We ran PBEsol on MnHfCl6 (space group R-3) and found that its average volume per atom is 24 Å^3/atom.

We ran HSE06 on TiW3C4 (space group Cmm2) and found that its average volume per atom is 10 Å^3/atom.